Calculated properties

hexagonal BeO (112̄0)/rhombohedral Cs₂O (0001)
functional: r2SCAN+rVV10
work of separation W_sep: 0.230 J/m2
shortest film–substrate distance: 3.33 angstrom
interfacial dipole: 0.288 eV

1L-α-In₂Se₃ (tetrahedral In down) on a TiN (110) electrode
functional: r2SCAN+rVV10 with HSE06 band edges
remark: the sheet didn't stay whole; this method failed a lab check: a barrier's change between two contacts, against spectra
n-type Schottky barrier: 0.0549 eV
p-type Schottky barrier: 1.48 eV

cubic KBr (100)/cubic AgBr (100) heterostructure
functional: r2SCAN+rVV10 with HSE06 band edges
valence band lineup (KBr measured from AgBr): -1.19 eV
conduction band lineup (KBr measured from AgBr): 2.38 eV

bilayer with Mo₀.₇₅W₀.₂₅Te₂ on top of WSeS
functional: r2SCAN+rVV10 with HSE06 band edges
remark: this method failed a lab check: barrier for holes
valence band lineup (WSeS measured from Mo₀.₇₅W₀.₂₅Te₂): -0.847 eV